DFT results

Compound	Symmetry	System	Theory	Remark	Result
amorphous Ga2O3	-	Ga atom (bonded to 5 O; 2.77 Å from the defect) at interstitial H (charge -1; as a hydroxyl; nearest metals Ga at 2.4 Å, Ga at 2.6 Å, Ga at 2.7 Å, Ga at 2.8 Å and Ga at 2.9 Å)	HSE06 on r2SCAN geometries	such values missed their lab check; a learned potential made the glass; metals trap two of the electrons, and in HSE06 such forms are almost never as stable as charge +1; includes a lasting rearrangement of the glass	C_Q(⁷¹Ga) 13.6 MHz
Cu(111) with adsorbed COF2 and no other surface species or termination layer	-	not dissociated, surface concentration 1.14E14 cm-2	r2SCAN+rVV10	this method missed its lab check	binding energy to the surface (negative if bound) -0.26 eV
gaseous BCl2(NH3)	-	name: amminedichloroboron	B2GP-PLYP-D3(BJ)//ωB97X-D3(BJ)	not checked against measurements	vertical ionization energy 6.79 eV; AIE 5.52 eV; E(neutral) − E(anion) with both at the neutral equilibrium geometry 0.12 eV; electron affinity (adiabatic, anion in loosely held pieces) 0.39 eV; E(neutral) − E(anion) at the optimised anion geometry (weakly bound fragments) 2.28 eV
ScRuP	P-62m	r2SCAN structure	LAK + Boltzmann transport with a constant mean free path	not checked against measurements	three-axis average of the transverse orbital MR at a field-mean free path product of 100 T nm 0.47 %; three-axis average of the transverse orbital MR at a field-mean free path product of 1000 T nm 31 %; longitudinal Lorentz-force magnetoresistance Δρ/ρ_0 (three-axis mean, B × mean free path = 100 T nm) 0.33 %; longitudinal Lorentz-force magnetoresistance Δρ/ρ_0 (three-axis mean, B × mean free path = 1000 T nm) 19 %
a-InGaZnO (In:Ga:Zn = 1:3:6)	-	O atom (neighbours Zn at 1.91 Å (which has 3 O), Zn at 1.95 Å (4 O), Zn at 1.98 Å (4 O), Zn at 2.02 Å (4 O); H at 2.30 Å; 2.3 Å from the defect) at interstitial H (charge 0; as H on metal; nearest metals Zn at 1.8 Å, Zn at 1.8 Å, Ga at 2.4 Å, Ga at 2.7 Å and Zn at 3.0 Å)	r²SCAN	a learned potential made the glass; the structure isn't a minimum in HSE06; this form is never the stable one in HSE06	¹⁷O isotropic hyperfine coupling constant -37.6 MHz; principal value of A(¹⁷O) with the smallest magnitude -9.4 MHz; principal ¹⁷O hyperfine coupling constant of intermediate magnitude -10.0 MHz; ¹⁷O hyperfine principal value (largest in magnitude) -93.3 MHz
Y3Ge4	Cmcm, no. 63	r2SCAN-relaxed structure, a < b < c	HSE06 + Boltzmann transport with a constant relaxation time	the same calculation in r2SCAN missed its lab check on Hall coefficients for a constant mean free path	ordinary low-field Hall coefficient R_H for B ∥ a at 295 K (negative for electrons) 6.95 ×10⁻¹⁰ m³/C; low-field Hall coefficient R_0 for H ∥ b at T = 295 K 11.8 ×10⁻¹⁰ m³/C; weak-field ordinary Hall constant at 295 K for a c-axis field (positive if hole-like) 10.1 ×10⁻¹⁰ m³/C; directionally averaged low-field Hall coefficient R_0 at T = 295 K 9.61 ×10⁻¹⁰ m³/C
Al2O3/As-terminated In0.5Ga0.5As(001)	-	As atom (bonded to 1 Ga at 2.49 Å, 1 As at 2.50 Å and 1 In at 2.63 Å; 0.0 Å from the defect's centre; 1.0 Å into the In0.5Ga0.5As from the interface) at an As dangling bond (backed by one As, one Ga and one In) (charge -1; 1.0 Å into the In0.5Ga0.5As from the interface) in a stack	PBEsol ΔSCF on HSE06 geometries	atoms' shifts narrowly missed their lab check; one small model of the interface; the alloy is an ordered stand-in	E_B(As 3d, with defect) − E_B(As 3d, same atom without defect) -1.04 eV; initial-state term of ΔE_B(As 3d) relative to the same atom in the defect-free model -0.84 eV; contribution of final-state screening to the arsenic 3d XPS shift compared with the same atom without the defect -0.20 eV
polar Pca2₁ ZrO2 containing Yb on 6.25% of cation sites together with compensating O-site vacancies on 1.56% of O sites	-	stress-free, Zr30Yb2O63 SQS supercell, one configuration	r²SCAN	not checked against measurements	bulk modulus (Voigt–Reuss–Hill average) 203 GPa; shear modulus G (VRH) 98 GPa